HSE06 on r2SCAN geometries gives an In atom (bonded to 5 O; 2.19 Å from the defect) at an O vacancy (charge +2; the missing O was bonded to 1 In, 2 Ga and 1 Zn; nearest metals Ga at 2.1 Å, In at 2.2 Å, Ga at 2.3 Å, Zn at 2.4 Å and Ga at 3.6 Å) in amorphous InGaZnO4 cooled from the melt at 270 K/ps (remark: such values missed their lab check, which had only other elements; a learned potential made the glass) a QCC C_Q for In-115 of -267 MHz.